First-principles data

Calculations on IrPd2Zn5 [I4/mmm, #139] with r²SCAN yield a first-neighbor distance r(Pd–Zn) of 2.61 angstrom, a first-neighbor distance r(Ir–Zn) of 2.68 angstrom and a closest Zn–Zn contact distance of 2.68 angstrom.
With r2SCAN+U, we obtain for F6K2W [P42/mnm, #136] a first-neighbor distance r(W–F) of 1.96 angstrom and a first-neighbor distance r(K–F) of 2.59 angstrom.
Calculations on AlBr6Rb [P1, #1] with r2SCAN+rVV10 yield a first-neighbor distance r(Al–Br) of 2.30 angstrom, a closest Br–Br contact distance of 2.39 angstrom and a first-neighbor distance r(Rb–Br) of 3.50 angstrom.
With r²SCAN, we obtain for CoCu2Zr3 [Cmmm, #65] a first-neighbor distance r(Zr–Co) of 2.76 angstrom and a first-neighbor distance r(Zr–Cu) of 2.81 angstrom.
Calculations on Ag2BaMgO8V2 [P-3, #147] with r²SCAN yield a first-neighbor distance r(V–O) of 1.68 angstrom, a first-neighbor distance r(Mg–O) of 2.08 angstrom, a first-neighbor distance r(Ag–O) of 2.33 angstrom and a first-neighbor distance r(Ba–O) of 2.86 angstrom.
Calculations on FeMnO7Sr3 [I4mm, #107] with r2SCAN+U yield a first-neighbor distance r(Mn–O) of 1.90 angstrom, a first-neighbor distance r(Fe–O) of 1.91 angstrom and a first-neighbor distance r(Sr–O) of 2.50 angstrom.
With r2SCAN+rVV10, we obtain for BiCl6NaSr [P-31c, #163] a first-neighbor distance r(Bi–Cl) of 2.72 angstrom, a first-neighbor distance r(Na–Cl) of 2.84 angstrom and a first-neighbor distance r(Sr–Cl) of 2.88 angstrom.
Calculations on TaNbMn4 [F-43m] with r²SCAN yield a closest Mn–Mn contact distance of 2.45 angstrom, a first-neighbor distance r(Nb–Mn) of 2.88 angstrom and a first-neighbor distance r(Ta–Mn) of 2.88 angstrom.
Calculations on Cl4InTlZn [P21/m, #11] with r2SCAN+rVV10 yield a first-neighbor distance r(Zn–Cl) of 2.24 angstrom, a first-neighbor distance r(In–Cl) of 3.12 angstrom and a first-neighbor distance r(Tl–Cl) of 3.13 angstrom.
With r2SCAN+U, we obtain for Cu2NiO4 [C2/c, #15] a first-neighbor distance r(Cu–O) of 1.82 angstrom and a first-neighbor distance r(Ni–O) of 2.08 angstrom.
With r²SCAN, we obtain for VRuRh [P63/mmc] a first-neighbor distance r(V–Rh) of 2.42 angstrom and a closest Ru–Ru contact distance of 2.65 angstrom.
Calculations on Ca2IrNiSn2 [Ibam, #72] with r²SCAN yield a first-neighbor distance r(Ni–Sn) of 2.58 angstrom, a first-neighbor distance r(Ir–Sn) of 2.69 angstrom and a first-neighbor distance r(Ca–Ir) of 3.06 angstrom.